DD-r2SCAN gives interstitial C next to interstitial F in diamond cubic Si (Fd-3m) (net spin 1 μB at charge 0 and 0 μB at charge -1) (remark: from an extrapolated curve; such barriers missed their lab check, and real ones can be far lower) a classical barrier for hole capture at charge state -1 (configuration-coordinate diagram) of 1.51 eV. DD-r2SCAN predicts that a vacancy–Mg defect pair (V_Ga–Mg_Ga) in wurtzite GaN (net spin 0 μB at charge 0 and 1 μB at charge -1, in a metastable form at charge -1) (remark: a lower electronic state was found; such barriers missed their lab check, and real ones can be far lower) has a classical electron capture barrier at charge 0 from the configuration coordinate diagram of 0.11 eV, a Marcus electron-capture barrier, q = 0 of 0.09 eV, a classical barrier for hole capture at charge state -1 (configuration-coordinate diagram) of 0.40 eV and a Marcus barrier for hole capture in charge state -1 of 0.22 eV. HISS gives a Pt-on-Ti substitution in rutile TiO2 (net spin 0 μB at charge 0 and 1 μB at charge -1) (remark: depends on the cell's size; the host also self-traps holes; such barriers missed their lab check, and real ones can be far lower) a classical barrier for hole capture at charge state -1 (configuration-coordinate diagram) of 1.05 eV. HSE06 hybrid DFT gives a H–Si defect pair (H_i–Si_Hf) in monoclinic HfO2 (P2_1/c) (net spin 0 μB at charge +1 and 1 μB at charge 0) (remark: one charge is never the lowest (negative U); one vibration describes it poorly; from an extrapolated curve; such barriers missed their lab check, and real ones can be far lower) a classical electron capture barrier at charge +1 from the configuration coordinate diagram of 0.27 eV and a Marcus electron-capture barrier, q = +1 of 0.21 eV. HISS predicts that a W interstitial defect in alpha-Al2O3 (R-3c) (net spin 0 μB at charge 0 and 1 μB at charge -1) (remark: a lower electronic state was found; one charge is never the lowest (negative U); one vibration describes it poorly; from an extrapolated curve; such barriers missed their lab check, and real ones can be far lower) has a classical electron capture barrier at charge 0 from the configuration coordinate diagram of 0.70 eV, a Marcus electron-capture barrier, q = 0 of 0.27 eV and a Marcus barrier for hole capture in charge state -1 of 1.98 eV. DD-r2SCAN gives Mo on Cd's site in zinc-blende CdTe (F-43m) (net spin 2 μB at charge +2 and 3 μB at charge +1) (remark: from an extrapolated curve; such barriers missed their lab check, and real ones can be far lower) a classical electron capture barrier at charge +2 from the configuration coordinate diagram of 0.74 eV and a classical barrier for hole capture at charge state +1 (configuration-coordinate diagram) of 0.02 eV. r2SCAN meta-GGA gives a Sb-on-Ga substitution in β-Ga2O3 (C2/m) (on the Ga site with 6 O neighbours at a mean 2.00 Å, net spin 1 μB at charge +1 and 0 μB at charge 0) (remark: one charge is never the lowest (negative U); the host also self-traps holes; such barriers missed their lab check, and real ones can be far lower) a classical barrier for hole capture at charge state 0 (configuration-coordinate diagram) of 0.51 eV. HISS predicts that a Tc-on-Al substitution in wurtzite AlN (net spin 1 μB at charge +1 and 0 μB at charge 0) (remark: from an extrapolated curve; such barriers missed their lab check, and real ones can be far lower) has a classical barrier for hole capture at charge state 0 (configuration-coordinate diagram) of 2.15 eV.